Computed values

monoclinic ZrO2 (space group P21/c), F on O's site next to interstitial H, charge +1, spin 1/2, on the O site with 3 Zr at a mean 2.09 Å, about C1 symmetry, nucleus: Zr with 7 O at 2.08 to 2.25 Å, 3.25 Å from the atom with the most spin | HSE06 (remark: hardly checked against measurements for such a metal; this charge is never the stable one; much of the isotropic part may be the PAW potential's error; the isotropic part is numerically unsure by about 3 MHz; the orbital term is left out, and may be large; the isotropic part lacks core polarization) | smallest-magnitude principal value of the ⁹¹Zr hyperfine tensor: 14.0 MHz | zirconium-91 principal hyperfine coupling (intermediate in magnitude): 26.8 MHz | A(⁹¹Zr) principal value (largest in magnitude): 31.0 MHz